Q: What does B3LYP-D4/C-PCM give for the AlN model cluster Al(OH)2(H2O)-NH2 at the first transition state of its aluminum–nitrogen bond cleavage by HBr in aqueous medium (3 further explicit waters, etchant at 1 mol/L, its parts already together, a path on which the metal first binds the new group; at this point: Al-Br forms and H transfer)?
A: The Al-N distance (bond to the leaving group) is 1.935 Å, the magnitude of the imaginary frequency is 474 cm-1, the Al-Br distance (forming bond) is 3.424 Å and the angle between the forming bond and the bond to the leaving group is 75 degrees.

Task: estimate the B3LYP-D4/C-PCM result for aqueous Al(OH)F(H2O)-NHAl(OH)2(H2O) (before any attack on the bond shown by the dash).
Answer: Al-N distance (bond to the leaving group) 1.918 Å

Task: estimate the B3LYP-D4/C-PCM result for the second transition state of Al-N bond breaking during aqueous etching of AlN with HF (modeled by the Al(OH)F(H2O)-NHAl(OH)2(H2O) cluster) (3 further explicit waters, etchant at 1 mol/L, a path on which the metal first binds the new group; at this point: Al-N breaks).
Answer: Al-N distance (bond to the leaving group) 3.511 Å and magnitude of the imaginary frequency 61 cm-1

Task: estimate the ωB97X-D3(BJ) result for an intermediate of the gas-phase ligand exchange Ta((CH3)3CN)(N(CH3)2)3 + AlH(CH3)2 → TaH((CH3)3CN)(N(CH3)2)2 + Al(N(CH3)2)(CH3)2 (spin multiplicity 1, containing both the breaking and the forming bonds).
Answer: Al-N distance (bond that the reaction forms) 1.95 Å and Al-N Mayer bond order (bond that the reaction forms) 0.59